We ran DFT-HSE06 on Ga_{Al} (site 1 of 2) in Al4C6Hf2Zr (space group R-3m) (1/16 substitution) and found that its DOS near EF (about ±0.4 eV) is 0.089 states/eV per atom.